| Formula | Symmetry | System | Theory | Energy of substitution [eV] |
|---|---|---|---|---|
| W4MoC5 | P-6m2 | Ti substituting for W (site 1 of 2), 1 in 16 | MACE-MPA-0 (machine-learned potential) | -0.49 |